Computed values

hexagonal FePt5 [No. 189], (10-10) surface plane, 12.4 Å film | HSE06 | density of states within about 0.2 eV of the Fermi level 0.474 states/eV per atom | spin polarisation near the Fermi level -42.71 % | largest spin moment on one atom 3.820 μB
rhombohedral Cr2AlC [No. 166], (11-20) surface plane, 4.2 Å film | HSE12s | density of states within about 0.2 eV of the Fermi level 0.311 states/eV per atom | spin polarisation near the Fermi level 35.13 % | largest spin moment on one atom 3.091 μB
tetragonal Ti4TaN4 [No. 87], (1 0 0) surface plane, 13.3 Å film | r2SCAN | density of states within about 0.2 eV of the Fermi level 0.464 states/eV per atom
orthorhombic Ba3Ga2Ge2 [No. 71] | HSE06 | density of states within about 0.2 eV of the Fermi level 0.279 states/eV per atom
trigonal SrYAu2Zn2 [No. 164], (11-20) surface plane, 9.1 Å film | HSE06 (remark: doubtful) | density of states within about 0.2 eV of the Fermi level 0.614 states/eV per atom
tetragonal Hf2CrN3 [No. 139], (0 0 1) surface plane, 19.7 Å film | HSE06 | density of states within about 0.2 eV of the Fermi level 0.179 states/eV per atom | spin polarisation near the Fermi level 1.29 % | largest spin moment on one atom 3.058 μB
half-Heusler GdPdBi, (1 1 0) surface plane, 11.8 Å film | HSE06 | density of states within about 0.2 eV of the Fermi level 0.078 states/eV per atom | spin polarisation near the Fermi level 47.17 % | largest spin moment on one atom 7.096 μB
trigonal Hf2ZrC2N [No. 156] | HSE06 | density of states within about 0.2 eV of the Fermi level 0.136 states/eV per atom
Pt3Ni4 [R-3m], (11-20) surface, 4.0 Å film | PBEsol | density of states within about 0.2 eV of the Fermi level 1.803 states/eV per atom | spin polarisation near the Fermi level -61.08 % | largest spin moment on one atom 0.912 μB
VCr5 [Cmmm], (010) surface, 6.0 Å film | r2SCAN+rVV10 | density of states within about 0.2 eV of the Fermi level 1.125 states/eV per atom
orthorhombic SrCd2 [No. 74], (1 1 0) surface plane, 8.5 Å film | PBEsol | density of states within about 0.2 eV of the Fermi level 0.738 states/eV per atom
orthorhombic PdIn2 [No. 70], (0 1 0) surface plane, 9.8 Å film | WC | density of states within about 0.2 eV of the Fermi level 0.373 states/eV per atom